First-principles data

crystal & space group & theory & phonon free energy at 50 K [meV atom⁻¹] & phonon free energy at 100 K [meV atom⁻¹] & phonon free energy at 200 K [meV atom⁻¹] & phonon free energy at 298 K [meV atom⁻¹] & phonon free energy at 600 K [meV atom⁻¹] & phonon free energy at 1000 K [meV atom⁻¹] \\
\hline
γ-bismuth triborate & - & DFT (r2SCAN) & 113 & 112 & 106 & 96 & 38 & -87 \\
trigonal sodium hexachloromolybdate(III) (Na₃MoCl₆) & P3̄1c, trigonal & r2SCAN+U+rVV10 & 30 & 26 & 6 & -25 & -163 & -406 \\
monoclinic Ba₄Mg(CN₂)₄F₂ & P2₁/c, monoclinic & DFT (r2SCAN) & 86 & 84 & 71 & 51 & -46 & -227 \\
monoclinic BaPt₄As₆ & C2/c, monoclinic & DFT (r2SCAN) & 31 & 27 & 8 & -22 & -157 & -395 \\
TbCu3Fe4O12 & Im-3 & r2SCAN+U & 67 & 66 & 58 & 43 & -39 & -203 \\
CdCo(AsO4)(OH) & Pnma & r2SCAN+U & 94 & 92 & 81 & 64 & -23 & -190 \\
HfNb2C3 & P-3m1 & DFT (r2SCAN) & 70 & 69 & 60 & 45 & -37 & -202 \\
CeMn(AsO4)2 & I-4m2 & r2SCAN+U & 68 & 66 & 55 & 37 & -55 & -231 \\
monoclinic aluminum tantalate (AlTaO₄) & C2/m, monoclinic & DFT (r2SCAN) & 80 & 79 & 73 & 60 & -12 & -162 \\
cubic rubidium hexafluorosilicate (Rb₂SiF₆) & Fm3̄m, cubic & DFT (r2SCAN) & 56 & 52 & 36 & 12 & -100 & -305 \\
orthorhombic BaSrPdF₆ & Aea2, orthorhombic & DFT (r2SCAN) & 41 & 38 & 21 & -4 & -125 & -343 \\
CdSeO3 & Pnma & DFT (r2SCAN) & 60 & 57 & 45 & 24 & -77 & -266 \\
orthorhombic inverse perovskite Ca₃GeO & Pnma, orthorhombic & DFT (r2SCAN) & 38 & 35 & 18 & -8 & -130 & -351 \\
tetragonal Ag₂MnAlTe₄ & I4̄, tetragonal & r2SCAN+rVV10 & 22 & 14 & -16 & -56 & -224 & -506 \\
SrRuO3 & P21/m & DFT (r2SCAN) & 62 & 61 & 51 & 33 & -57 & -232 \\
tetragonal MnFeAs & P4/nmm & DFT (r2SCAN) & 32 & 29 & 12 & -16 & -145 & -375 \\
T2-phase Ta₅GeB₂ & - & DFT (r2SCAN) & 48 & 46 & 32 & 10 & -98 & -299 \\
orthorhombic BiSbS₃ & Pnma, orthorhombic & r2SCAN+rVV10 & 28 & 22 & 0.0 & -34 & -181 & -435 \\
orthorhombic Cs₂LiMnO₄ & Cmc2₁, orthorhombic & r2SCAN+U & 56 & 52 & 35 & 9 & -106 & -315 \\
triclinic FeZrF₆ & P1̄, triclinic & r2SCAN+U & 48 & 45 & 30 & 6 & -107 & -315 \\
monoclinic lithium metaarsenate (LiAsO₃) & C2/c, monoclinic & DFT (r2SCAN) & 77 & 75 & 67 & 52 & -29 & -190 \\
monoclinic MgTeO₄ & P2/c, monoclinic & DFT (r2SCAN) & 78 & 77 & 71 & 58 & -13 & -163 \\
6H-perovskite Ba₃DyRu₂O₉ & - & DFT (r2SCAN) & 54 & 51 & 38 & 16 & -89 & -286 \\
hexagonal RbSnIO₆ & P6₃22, hexagonal & DFT (r2SCAN) & 68 & 66 & 54 & 36 & -56 & -232 \\
Sr2MnAsO6 & I4/m & r2SCAN+U & 61 & 60 & 50 & 33 & -57 & -233 \\
Cu3Au-type MnPt₃ & - & DFT (r2SCAN) & 25 & 21 & -1 & -34 & -180 & -432 \\
VF3·3H2O & R3m & r2SCAN+U+rVV10 & 178 & 177 & 170 & 158 & 95 & -31 \\
monoclinic CaAl₂SiO₆ & Cc, monoclinic & DFT (r2SCAN) & 89 & 88 & 83 & 73 & 8 & -130 \\
cubic HfRuTe & F4̄3m, cubic & DFT (r2SCAN) & 28 & 25 & 6 & -25 & -161 & -402 \\
orthorhombic K₂VBr₂F₄ & Fmmm, orthorhombic & r2SCAN+U & 37 & 32 & 11 & -20 & -157 & -396 \\
In4GeSb2Te & I-42m & r2SCAN+rVV10 & 21 & 13 & -15 & -55 & -221 & -500 \\
α-P3N5 & C2/c & DFT (r2SCAN) & 119 & 118 & 114 & 105 & 51 & -69 \\